Computed values

1. Sc3InS6 (space group R3): hybrid DFT (HSE06) formation energy -1.74 eV per atom
2. potassium gold oxide (KAuO) (space group I4/mmm): DFT (r2SCAN) calculated band gap 1.83 eV
3. Sr3MgAu3 intermetallic (space group C2/m): DFT (r2SCAN) magnetic moment 0.00 μB per atom
4. rhodium platinum hydride (Rh3PtH) (space group Pm-3m): DFT (r2SCAN) shear modulus 107 GPa, Young's modulus 284 GPa